compound, symmetry, functional, unscreened plasma energy of the conduction electrons [eV], minimum Drude plasma frequency over polarization directions [eV], lowest plasmon frequency [eV], solar absorptivity of the opaque material [%], luminous transmittance of a 10 nm thick film [%], width of the hyperbolic frequency range [eV]
Y5TiP6, #12, r2SCAN, 2.94, 2.78, 16.84, 61, 35, 0.00